PBE+D3 predicts that In5GaP6 in P31m (remark: doubtful: it includes the strain energy of another functional's geometry) has a heat of formation of -0.31 eV atom⁻¹.
DFT (LDA) gives SnZnSe2 in R3m (remark: doubtful: it includes the strain energy of another functional's geometry) a heat of formation of -0.37 eV atom⁻¹.
DFT-PBE predicts that HfZr3Al12 in Amm2 (remark: doubtful: it relaxed to a cell whose proportions differ from the given one's by over 8%) has a heat of formation of -0.47 eV atom⁻¹.
DFT-PBE predicts that the V_Na^0 defect (11-fold site) in Na6S5O in P31m (supercell size: 36 atoms, reference: pure elements) (remark: doubtful: it includes the strain energy of another functional's geometry) has an E_form of 1.99 eV.